When Nb2WGe2Si4 [C2/m] is calculated with MS-B86bl, the density of states N(E) averaged over approximately E_F ± 0.2 eV is 0.269 states/eV per atom.
When AlCo3Nb2 [P4/mmm] (+1.5% (110) biaxial strain) is calculated with DFT-PBEsol, the density of states N(E) averaged over approximately E_F ± 0.2 eV is 0.889 states/eV per atom, the elastic strain energy is 4.519 meV atom⁻¹ and the mean in-plane stress (negative in compression) is 3.731 GPa.
We ran DFT-PBEsol on ordered Hf0.5Zr0.5Ag4 [C2/m] and found that its density of states N(E) averaged over approximately E_F ± 0.2 eV is 0.425 states/eV per atom.
We ran hybrid DFT (HSE06) on In3Hf5 [Cmmm] and found that its density of states N(E) averaged over approximately E_F ± 0.2 eV is 0.573 states/eV per atom.
We ran DFT (LDA) on indium monobismuthide [P4/nmm] (uniaxial [110] strain of +1%) (remark: doubtful: the k-mesh, or the interpolation on it, may be too coarse) and found that its density of states N(E) averaged over approximately E_F ± 0.2 eV is 0.271 states/eV per atom and its ⟨v_F⟩ is 5.919 10⁵ m/s.
We ran DFT (LDA) on Ni4Co [I4/m] and found that its density of states N(E) averaged over approximately E_F ± 0.2 eV is 1.272 states/eV per atom, its spin polarization around the Fermi energy is -72.90 %, its Hill-averaged shear modulus G_H is 124.5 GPa, its isotropic Young's modulus in the Voigt–Reuss–Hill (VRH) scheme is 321.7 GPa, its elastic tensor component C11 is 396.0 GPa and its elastic tensor component C12 is 173.3 GPa.
We ran DFT-PBEsol on Ge2TiTe4 [C2/m] and found that its density of states N(E) averaged over approximately E_F ± 0.2 eV is 0.375 states/eV per atom.
When copper dioxide [I41/amd] is calculated with r²SCAN+D3(BJ), the density of states N(E) averaged over approximately E_F ± 0.2 eV is 0.742 states/eV per atom and the ΔE (vs. Cmcm phase) is -10.72 meV atom⁻¹.